First-principles data

CuBS2 in I-42d, temperature: 600, carriers: holes, doping: 19 by DFT-r2SCAN -> second-best-axis μ_p at 600 K computed with AMSET 22 cm²/(V s), POP share of the total hole scattering rate at 600 K (pure crystal) 96 %, 1/τ_POP (holes, pure crystal, 600 K) 49.6 per ps, hole mobility at p = 10¹⁹ cm⁻³ and 600 K (AMSET) 10 cm²/(V s), hole conductivity σ_p from AMSET (10¹⁹ holes/cm³, 600 K) 17 S/cm, AMSET best-axis power factor S²σ at optimal hole doping at 600 K 40.0 μW/(cm K²)
Tl2GeS3 in P-1, temperature: 600, carriers: holes, doping: 19 by DFT-r2SCAN -> second-best-axis μ_p at 600 K computed with AMSET 2 cm²/(V s), POP share of the total hole scattering rate at 600 K (pure crystal) 96 %, 1/τ_POP (holes, pure crystal, 600 K) 602.7 per ps, hole mobility at p = 10¹⁹ cm⁻³ and 600 K (AMSET) 2 cm²/(V s), hole conductivity σ_p from AMSET (10¹⁹ holes/cm³, 600 K) 4 S/cm, AMSET best-axis power factor S²σ at optimal hole doping at 600 K 9.3 μW/(cm K²)
barium silver oxide Ba4Ag2O7 in P2_1/c, temperature: 600, carriers: holes, doping: 19 by r²SCAN+U -> second-best-axis μ_p at 600 K computed with AMSET 0.0 cm²/(V s), POP share of the total hole scattering rate at 600 K (pure crystal) 99 %, 1/τ_POP (holes, pure crystal, 600 K) 614.1 per ps, hole mobility at p = 10¹⁹ cm⁻³ and 600 K (AMSET) 0.0 cm²/(V s), hole conductivity σ_p from AMSET (10¹⁹ holes/cm³, 600 K) 1 S/cm, AMSET best-axis power factor S²σ at optimal hole doping at 600 K 4.3 μW/(cm K²)
Zn2SiSe4 in I-42m, temperature: 600, carriers: holes, doping: 19 by DFT-r2SCAN -> second-best-axis μ_p at 600 K computed with AMSET 4 cm²/(V s), POP share of the total hole scattering rate at 600 K (pure crystal) 92 %, 1/τ_POP (holes, pure crystal, 600 K) 258.2 per ps, hole mobility at p = 10¹⁹ cm⁻³ and 600 K (AMSET) 3 cm²/(V s), hole conductivity σ_p from AMSET (10¹⁹ holes/cm³, 600 K) 6 S/cm, AMSET best-axis power factor S²σ at optimal hole doping at 600 K 18.0 μW/(cm K²)
CdSiP2 in I-42d, temperature: 600, carriers: holes, doping: 19 by DFT-r2SCAN -> second-best-axis μ_p at 600 K computed with AMSET 39 cm²/(V s), POP share of the total hole scattering rate at 600 K (pure crystal) 93 %, 1/τ_POP (holes, pure crystal, 600 K) 58.0 per ps, hole mobility at p = 10¹⁹ cm⁻³ and 600 K (AMSET) 29 cm²/(V s), hole conductivity σ_p from AMSET (10¹⁹ holes/cm³, 600 K) 47 S/cm, AMSET best-axis power factor S²σ at optimal hole doping at 600 K 35.7 μW/(cm K²)
RbSn intermetallic in I4_1/acd, temperature: 600, carriers: holes, doping: 19 by DFT-r2SCAN -> second-best-axis μ_p at 600 K computed with AMSET 3 cm²/(V s), POP share of the total hole scattering rate at 600 K (pure crystal) 98 %, 1/τ_POP (holes, pure crystal, 600 K) 298.4 per ps, hole mobility at p = 10¹⁹ cm⁻³ and 600 K (AMSET) 3 cm²/(V s), hole conductivity σ_p from AMSET (10¹⁹ holes/cm³, 600 K) 5 S/cm, AMSET best-axis power factor S²σ at optimal hole doping at 600 K 1.2 μW/(cm K²)
CuGa3P2Se2 in P-4m2, temperature: 600, carriers: holes, doping: 19 by DFT-r2SCAN -> second-best-axis μ_p at 600 K computed with AMSET 25 cm²/(V s), 1/τ_POP (holes, pure crystal, 600 K) 84.6 per ps, AMSET best-axis power factor S²σ at optimal hole doping at 600 K 39.6 μW/(cm K²), p-type power factor anisotropy at 600 K (AMSET, best-axis peak over worst-axis value at the same doping) 13.8, figure of merit zT at 600 K and optimal hole doping, using an assumed value of κ_l 0.80
calcium lead telluride CaPb3Te4 in Cmmm, temperature: 600, carriers: holes, doping: 19 by DFT-r2SCAN -> second-best-axis μ_p at 600 K computed with AMSET 41 cm²/(V s), POP share of the total hole scattering rate at 600 K (pure crystal) 98 %, 1/τ_POP (holes, pure crystal, 600 K) 154.5 per ps, hole mobility at p = 10¹⁹ cm⁻³ and 600 K (AMSET) 34 cm²/(V s), hole conductivity σ_p from AMSET (10¹⁹ holes/cm³, 600 K) 55 S/cm, AMSET best-axis power factor S²σ at optimal hole doping at 600 K 12.4 μW/(cm K²)
CuAlSeS in I2_12_12_1, temperature: 600, carriers: holes, doping: 19 by DFT-r2SCAN -> second-best-axis μ_p at 600 K computed with AMSET 6 cm²/(V s), POP share of the total hole scattering rate at 600 K (pure crystal) 98 %, 1/τ_POP (holes, pure crystal, 600 K) 141.8 per ps, hole mobility at p = 10¹⁹ cm⁻³ and 600 K (AMSET) 4 cm²/(V s), hole conductivity σ_p from AMSET (10¹⁹ holes/cm³, 600 K) 7 S/cm, AMSET best-axis power factor S²σ at optimal hole doping at 600 K 16.6 μW/(cm K²)
In2GeS in I-42d, temperature: 600, carriers: holes, doping: 19 by DFT-r2SCAN -> second-best-axis μ_p at 600 K computed with AMSET 12 cm²/(V s), POP share of the total hole scattering rate at 600 K (pure crystal) 87 %, 1/τ_POP (holes, pure crystal, 600 K) 100.7 per ps, hole mobility at p = 10¹⁹ cm⁻³ and 600 K (AMSET) 11 cm²/(V s), hole conductivity σ_p from AMSET (10¹⁹ holes/cm³, 600 K) 18 S/cm, AMSET best-axis power factor S²σ at optimal hole doping at 600 K 43.1 μW/(cm K²)
RuTeSe in P2_13, temperature: 600, carriers: holes, doping: 19 by DFT-r2SCAN -> second-best-axis μ_p at 600 K computed with AMSET 7 cm²/(V s), POP share of the total hole scattering rate at 600 K (pure crystal) 93 %, 1/τ_POP (holes, pure crystal, 600 K) 57.1 per ps, hole mobility at p = 10¹⁹ cm⁻³ and 600 K (AMSET) 5 cm²/(V s), hole conductivity σ_p from AMSET (10¹⁹ holes/cm³, 600 K) 8 S/cm, valence-band deformation potential 0.5 eV